First-principles data

As measured, CaF2 (Fm-3m) has a band gap of 12.0 eV (approximate value). Calculations on CaF2 in Fm-3m with BLYP yield a computed band gap of 7.01 eV. With HSE06@PBE, we obtain for CsRb3H4 in Pm-3m (+1.5% strain applied along the [110] axis) a computed band gap of 3.36 eV.